Calculated properties

Formula  Symmetry  Theory  Result
LaMnN3  P-1, No. 2  DFT-r2SCAN  compression modulus 102 GPa
Cd(SH)I  Pmn2_1, No. 31  r²SCAN+rVV10  avg. Bader vol. (Cd) 18.2 Å3; avg. Bader vol. (H) 5.9 Å3; avg. Bader vol. (S) 27.6 Å3; avg. Bader vol. (I) 42.1 Å3